Simulation summary

According to r2SCAN+rVV10, amorphous Hf0.7Al0.22Zr0.08O1.15N0.493 (remark: a learned potential made the glass; this method failed its lab check; its conductivities tend to be low) has a kAF (T = 100 K) of 0.379 W/m·K, a kAF (T = 150 K) of 0.529 W/m·K, a kAF (T = 200 K) of 0.650 W/m·K, a kAF (T = 250 K) of 0.741 W/m·K, a kAF (T = 400 K) of 0.896 W/m·K and a kAF (T = 500 K) of 0.945 W/m·K.
According to r2SCAN+rVV10, amorphous 38.9ZnO–29.2MgO–23.8SnO2–8.1In2O3 (mol%) (remark: a learned potential made the glass; this method failed its lab check; its conductivities tend to be low) has a kAF (T = 600 K) of 0.938 W/m·K.
At the r2SCAN+rVV10 level, amorphous Sb34Ge15Se51 (remark: a learned potential made the glass; this method failed its lab check; its conductivities tend to be low) shows a kAF (T = 600 K) of 0.157 W/m·K.
According to r2SCAN+rVV10, amorphous Sb19Ge16S43Te22 (remark: a learned potential made the glass; this method failed its lab check; its conductivities tend to be low) has a kAF (T = 600 K) of 0.151 W/m·K.
According to r2SCAN+rVV10, amorphous H50Si30N20 at 1.970 g/cm³ (remark: a learned potential made the glass; this method failed its lab check; its conductivities tend to be low) has a kAF (T = 600 K) of 0.757 W/m·K.
According to r2SCAN+rVV10, amorphous Si55Ge45 oxide (remark: a learned potential made the glass; the cells have voids; this method failed its lab check; its conductivities tend to be low) has a kAF (T = 100 K) of 0.417 W/m·K, a kAF (T = 150 K) of 0.534 W/m·K, a kAF (T = 200 K) of 0.606 W/m·K, a kAF (T = 250 K) of 0.654 W/m·K, a kAF (T = 400 K) of 0.739 W/m·K and a kAF (T = 500 K) of 0.771 W/m·K.
According to r2SCAN+rVV10, amorphous 67HfO2–33MgO (mol%) (remark: a learned potential made the glass; this method failed its lab check; its conductivities tend to be low) has a kAF (T = 100 K) of 0.394 W/m·K, a kAF (T = 150 K) of 0.560 W/m·K, a kAF (T = 200 K) of 0.687 W/m·K, a kAF (T = 250 K) of 0.779 W/m·K, a kAF (T = 400 K) of 0.925 W/m·K and a kAF (T = 500 K) of 0.970 W/m·K.
At the r2SCAN+rVV10 level, amorphous Al0.58Zr0.42O0.734N0.651 (remark: a learned potential made the glass; this method failed its lab check; its conductivities tend to be low) shows a kAF (T = 600 K) of 1.26 W/m·K.
According to r2SCAN+rVV10, amorphous Ge17Te63Se20 (remark: a learned potential made the glass; this method failed its lab check; its conductivities tend to be low) has a kAF (T = 600 K) of 0.123 W/m·K.
According to r2SCAN+rVV10, amorphous Ge44Se56 (remark: a learned potential made the glass; this method failed its lab check; its conductivities tend to be low) has a kAF (T = 600 K) of 0.187 W/m·K.
According to r2SCAN+rVV10, amorphous Al0.7Si0.3O0.66N0.66 (remark: a learned potential made the glass; this method failed its lab check; its conductivities tend to be low) has a kAF (T = 600 K) of 1.75 W/m·K.
According to r2SCAN+rVV10, amorphous Sb32Ag5Se63 (remark: a learned potential made the glass; this method failed its lab check; its conductivities tend to be low) has a kAF (T = 100 K) of 0.158 W/m·K, a kAF (T = 150 K) of 0.168 W/m·K, a kAF (T = 200 K) of 0.171 W/m·K, a kAF (T = 250 K) of 0.173 W/m·K, a kAF (T = 400 K) of 0.175 W/m·K and a kAF (T = 500 K) of 0.176 W/m·K.